{"formula": "(11-20)-oriented Hf2NiCu3Ga2 surface", "sg": "No. 156", "case": "6.2 Å film", "xc": "HSEsol", "remark": "doubtful: it includes the strain energy of another functional's geometry", "surface energy [J m-2]": 2.10}
{"formula": "(10-10)-oriented Ta3V3Rh2 surface", "sg": "No. 155", "case": "10.0 Å film", "xc": "optB88-vdW", "remark": "doubtful: it includes the strain energy of another functional's geometry", "surface energy [J m-2]": 3.00}
{"formula": "(11-20)-oriented TiCuAl surface", "sg": "No. 187", "case": "8.4 Å film", "xc": "EAM (force field)", "surface energy [J m-2]": 1.24}
{"formula": "(010)-oriented ScZr4In surface", "sg": "No. 65", "case": "7.1 Å film", "xc": "LDA", "remark": "doubtful: it includes the strain energy of another functional's geometry", "surface energy [J m-2]": 2.17}
{"formula": "(100)-oriented Y2Mo2Ge2C surface", "sg": "No. 12", "case": "4.6 Å film", "xc": "PBEsol", "surface energy [J m-2]": 2.44}
{"formula": "(100)-oriented Cr8N surface", "sg": "No. 136", "case": "16.5 Å film", "xc": "LDA", "remark": "doubtful: it includes the strain energy of another functional's geometry", "surface energy [J m-2]": 3.32}
{"formula": "(100)-oriented ZrTiSi surface", "sg": "No. 129", "case": "5.6 Å film", "xc": "r2SCAN", "surface energy [J m-2]": 2.30}
{"formula": "Hf2CN", "sg": "P4/nmm", "case": "(110) surface, 6.8 Å film", "xc": "r2SCAN+SOC", "remark": "doubtful: it includes the strain energy of another functional's geometry", "surface energy [J m-2]": 1.75}
{"formula": "In5As2Sb3", "sg": "R-3m", "case": "(11-20) surface, 8.2 Å film", "xc": "MACE-MPA-0 (machine-learned potential)", "surface energy [J m-2]": 0.25}
{"formula": "(100)-oriented Zn3Sb2 surface", "sg": "No. 2", "case": "16.9 Å film", "xc": "PBEsol", "surface energy [J m-2]": 0.36}
{"formula": "TaMo6", "sg": "I4/mmm", "case": "(100) surface, 6.3 Å film", "xc": "EAM (force field)", "surface energy [J m-2]": 2.48}
{"formula": "(100)-oriented AgInS2 surface", "sg": "No. 33", "case": "7.0 Å film", "xc": "r2SCAN+D4", "surface energy [J m-2]": 0.51}
{"formula": "(010)-oriented TiV6Mo5 surface", "sg": "No. 65", "case": "19.4 Å film", "xc": "PET-OMat-S (machine-learned potential)", "surface energy [J m-2]": 2.55}
{"formula": "(100)-oriented PdZrAs2 surface", "sg": "No. 129", "case": "5.8 Å film", "xc": "PET-OMat-S (machine-learned potential)", "surface energy [J m-2]": 1.11}
{"formula": "(010)-oriented Ba6PtAs2 surface", "sg": "No. 12", "case": "4.6 Å film", "xc": "PBEsol", "surface energy [J m-2]": 0.45}
{"formula": "(11-20)-oriented HfTiN2 surface", "sg": "No. 194", "case": "7.7 Å film", "xc": "r2SCAN", "surface energy [J m-2]": 2.77}